Simulation summary

| crystal | space group | case | method | E_vac − E_CBM [eV] | measured |
|---|---|---|---|---|---|
| Ca4N2ClI | R-3m | (11-20) surface, 9.2 Å film | HSE12s | 1.93 | - |
| TaSe2H | No. 160 | ultrathin sheet, number of layers: 2 | HSE12s | 3.61 | - |
| Zr3S2Se4 | - | ultrathin sheet | r²SCAN+D3(BJ)-ATM | 5.16 | - |
| PtAgO2(110) surface | No. 12 | 8.8-Å-thick slab | HISS | 5.88 | - |
| YSc2InN4 | Imma | (110) surface, 6.9 Å film | HSE06 hybrid DFT | 2.00 | - |
| SnO2(001) surface | No. 62 | 5.6-Å-thick slab | r2SCAN meta-GGA | 6.24 | SnO2 (P42/mnm): electron affinity = 4.8 eV |
| VTaO4(010) surface | No. 14 | 4.7-Å-thick slab | GGA-PBEsol | 5.07 | - |
| CoAsTe(001) surface | No. 198 | 8.9-Å-thick slab | r²SCAN+rVV10 | 4.70 | - |
| WMoS2Se2 | No. 26 | ultrathin sheet, 1-layer slab | HSE12 | 3.77 | - |
| RbICl(100) surface | No. 2 | 18.3-Å-thick slab | r²SCAN+D3(BJ)-ATM | 3.35 | - |
| Pb3Sn2S3Se2(100) surface | No. 107 | 8.4-Å-thick slab | HISS | 3.43 | - |
| SrPdTe(110) surface | No. 109 | 9.4-Å-thick slab | GGA-PBEsol | 3.26 | - |